Calculated properties

HSE run on GaAsO₄ (Pna2₁, no. 33) finished: calculated band gap = 5.63 eV
r2SCANh run on Al₆GaIn₈AgO₂₄ (P6̄m2, no. 187) finished: calculated band gap = 1.64 eV